First-principles data

Formula; Case; Theory; Remark; Result
rutile GeO2; Ag at an interstitial site, minimum-energy geometry along the jump path; DFT-HSE06; "the supercell may bias an open shell's anisotropy; not checked against measurements"; "algebraically smallest eigenvalue of Pij, the elastic dipole tensor, in the +2 charge state with EF at the valence-band edge (positive if the crystal expands) 17.1 eV; intermediate principal value of the force dipole tensor (elastic dipole, positive for dilation of the crystal) in the +2 charge state, EF at the valence band top 34.3 eV; elastic dipole tensor, max. principal value (q = +2, EF at VBM, > 0 for expansion) 46.8 eV"
SiO2/Si(001) (model 3); "O vacancy (charge 0; 5.6 Å into the amorphous SiO2 from the interface; nearest its centre are Si at 1.3 Å, Si at 1.3 Å and O at 2.3 Å) in a stack"; PBEsol on HSE06 geometries; "atoms' shifts narrowly missed their lab check; one small model of the interface"; "mean defect-induced chemical shift of the silicon 2p binding energy (initial state, 2 atoms at 1.3 Å from the defect centre) -0.02 eV; mean defect-induced chemical shift of the oxygen 1s binding energy (initial state, 2 atoms at 2.3 Å from the defect centre) 0.15 eV; change in initial-state O 1s binding energy caused by the defect at one atom 2.4 Å from its centre 0.10 eV; mean defect-induced chemical shift of the oxygen 1s binding energy (initial state, 3 atoms at 2.5 Å from the defect centre) 0.03 eV; change in initial-state Si 2p binding energy caused by the defect at one atom 3.7 Å from its centre 0.16 eV; change in initial-state O 1s binding energy caused by the defect at one atom 3.7 Å from its centre 0.05 eV"
reaction of VOCl3 with N2H4 to form VO(NH2NH)Cl2 and HCl in the gas phase; -; transition-state theory with Eckart tunneling on r²SCAN-D4//ωB97X-D3(BJ); "the same calculation in ωB97M-V missed its lab check on rates; overstated, as the saddle lies below the reactants"; "log10(k∞/cm³ molecule⁻¹ s⁻¹) at 100 °C -12.2; log10(k∞/cm³ molecule⁻¹ s⁻¹) at 200 °C -12.8; log10(k∞/cm³ molecule⁻¹ s⁻¹) at 300 °C -13.2; log10(k∞/cm³ molecule⁻¹ s⁻¹) at 400 °C -13.5"
monoclinic HfO2; W dopant on a Hf site complexed with a Ba dopant on a Hf site, charge +1, spin 1/2, about C1 symmetry, nucleus: O with 1 O at 2.03 Å and 4 Hf at 2.15 to 2.79 Å, with the most spin; DFT-HSE06; a lower, rearranged state exists; "¹⁷O hyperfine coupling (Axx + Ayy + Azz)/3 -80.2 MHz; ¹⁷O anisotropic HFCC A_aniso (A∥ = A_iso + 2A_aniso) -90.0 MHz; CQ(¹⁷O) -7.56 MHz; ηQ 0.11; net spin within the atom's Voronoi cell 0.545 electrons; s-projected spin magnetization within the atom's PAW sphere 0.013 electrons"